- FeOs2O6 [P42/mnm]: r²SCAN formation energy -1.27 eV/atom
- LuOsBe [P63/mmc]: r²SCAN volume 16.4 Å³/atom
- Cs2PdSb2 [Cmcm]: HSE06 calculated band gap 1.25 eV
- CrIr [P63/mmc]: r²SCAN formation energy -0.16 eV/atom
- PbSr2 [Fm-3m]: r2SCAN with spin-orbit coupling band gap with spin-orbit coupling in r2SCAN 0.44 eV
- 4H-strontium manganite: r2SCAN+U largest atomic moment 2.51 μB, magnetisation 0.00 T, lead of parallel spins over the best other order -71 meV per magnetic atom; vs measured: SrMnO3 (cubic, Pm-3m): ordered moment = 2.6 μB (for Mn, 77 K)
- Ba2O6PbW [C2/m]: r²SCAN formation energy -2.55 eV/atom
- Ba2F2Fe2OSe2 [I4/mmm], double counting: following, kelvin: 600: PBEsol+DMFT at 600 K magnetic ions' share of the states at the poorer edge of the gap by DMFT, taken as 0 if there is no gap or a wide band sets it 32 %
- B4PTaV2 [P-6m2]: r²SCAN bulk modulus 270 GPa
- Ag3O5Re [R-3]: r²SCAN volume 17.0 Å³/atom
- GaLuO2 [P63/mmc]: r²SCAN formation energy -2.39 eV/atom
- AlSe2Tl [I4/mcm]: HSE06 calculated least direct gap 1.02 eV
- PdSeS [Pc]: r2SCAN+rVV10 density 5.85 g/cm³, energy above competing phases 16 meV/atom, cohesive energy 3.71 eV/atom
- F5Fe2 [C2/c]: r2SCAN+U volume 12.8 Å³/atom
- Ni3AsO6 [P1]: r2SCAN+U density 6.05 g/cm³
- Cs2SrMgH6 [Fm-3m]: r²SCAN net magnetic moment 0.00 μB/atom